{"compound": "CaGa2As2(10-14) (R-3m) with a PbI2(0001) (P6_3mc) [4H polytype] overlayer", "method": "r2SCAN+rVV10", "work of separation [J/m²]": 0.277, "shortest distance across [Å]": 3.26, "interface dipole [eV]": -0.0127}